Calculated properties

| crystal | space group | case | method | remark | result |
|---|---|---|---|---|---|
| rutile SnO2 | P42/mnm | Ga on Sn's site next to a vacancy of O, charge +1 | r2SCAN | - | average net Bader charge of 4 oxygen atoms at a distance of 2.1 Å from the defect centre -1.28 e; Q_O (Bader, single atom at r = 3.0 Å from the defect centre) -1.29 e; average Bader charge of 2 Sn atoms 3.2 Å from the defect center (lower-valued of 2 types at that distance) 2.49 e; Sn Bader charge averaged over 2 atoms of the type with the higher signed value among 2 types 3.2 Å from the defect center 2.57 e; Q_O (Bader, single atom at r = 3.4 Å from the defect centre) -1.27 e; average net Bader charge of 2 oxygen atoms at a distance of 3.5 Å from the defect centre -1.28 e |
| diamond-cubic Ge | Fd-3m | Au interstitial defect (Auᵢ), q = +1 | PBEsol | the host's gap nearly or wholly closes in this functional; rough, as an atom is too loosely held to be harmonic; sensitive to a small gap between the defect's levels | smallest eigenvalue of the on-site force-constant matrix of Au 0.9 eV/Å²; Au self-force constant in the principal direction of intermediate stiffness 8.2 eV/Å²; on-site force constant of Au along the stiffest direction 8.2 eV/Å² |
| gaseous IrF4⁺ | - | triplet, cation of: iridium tetrafluoride | ωB97X-D3(BJ) | a ground state's spin is unsure | Ir partial atomic charge (Hirshfeld) 1.00 e; Hirshfeld charge per F atom 0.00 e; Hirshfeld spin population ρ_spin(Ir) 1.35; Hirshfeld spin population per F atom 0.16 |
| β-phase Si₃N₄ (0001) surface with areal densities of 6.0 NH₂/nm² and 6.0 NH/nm² | - | band of the antisymmetric N-H stretch of weakly hydrogen-bonded NH2 bonded to Si (4 modes per cell) at the reacting site before the step N-MoF5* + N2H4 → N-MoF4(NHNH2)* + HF (earlier: MoF6 binds at N-H and loses F as HF; one surface proton had also moved), simulation cell of 1.5 nm² | rev-vdW-DF2 | such values missed their lab check in r2SCAN+rVV10 | mean harmonic wavenumber weighted by IR intensity 3506 cm⁻¹ |
| monolayer Ga₂Se₃ in the α-In₂Se₃ structure | - | -4% in-plane biaxial strain, coherent polarization reversal, lattice parameters held fixed | LDA | not checked against measurements; the gap closes away from the polar form, so it's sensitive to the k-mesh | switching barrier 43.47 meV per 5-atom cell |
| amorphous ternary oxide containing indium and zinc in a mole ratio of 1 to 5 | - | In atom (bonded to 5 O at 2.06 to 2.30 Å), pristine, quenched model 1 | HSE06 on r2SCAN geometries | such values missed their lab check, which had only other elements; a learned potential made the glass | ¹¹⁵In nuclear quadrupole coupling constant (C_Q) -236 MHz |
| Ir(111)-(2×2)-O (θ = 1/4, fcc sites) | - | O atom (bonded to C and Mo) of intact adsorbed Mo(CO)6, adsorption density 0.98 nm⁻² | PBEsol ΔSCF on r2SCAN+rVV10 geometries | not checked against measurements; partly dissociated, with a bond stretched by over 18%; at best metastable, as a reacted form is lower; a bond of the surface opens | shift in oxygen 1s binding energy, referred to the vacuum level by adding the adsorbate-free surface's work function, from that of oxygen bonded to carbon in molybdenum hexacarbonyl vapor -1.38 eV |
| O_i in amorphous InGaZnO₄ | - | site relaxing to a peroxide at q = 0, with O–Ga = 1.84 Å and O–In = 2.18 Å on one O, O–Zn = 1.98 and 2.02 Å on the other | HISS | a learned potential made the glass; not checked against measurements, and a related check on crystals missed; a single hole may be bound too weakly; one site in one model | (0/1−) thermodynamic transition level below the conduction band edge 0.91 eV; (1−/2−) thermodynamic transition level below the conduction band edge 1.78 eV; (0/1−) thermodynamic transition level above the valence band edge 2.65 eV; (1−/2−) thermodynamic transition level above the valence band edge 1.77 eV |